DFT results

low-density amorphous InGaZnO$_4$ (5.53 g/cm³), O atom (neighbours Ga at 1.86 Å (which has 4 O), Zn at 1.94 Å (4 O), Zn at 2.06 Å (4 O), Zn at 2.09 Å (5 O); 2.32 Å from the defect) at an O vacancy (charge +2; the missing O was bonded to 1 In and 3 Zn; nearest metals Zn at 2.1 Å, In at 2.2 Å, Zn at 2.7 Å, Zn at 2.8 Å and Ga at 3.3 Å); r2SCAN ΔSCF (remark: not checked against measurements; a learned potential made the glass; without the cell's charged background, about 0.2 eV higher per unit of positive charge); core-level O 1s binding-energy shift (relative to its element's mean in the defect-free film) 0.88 eV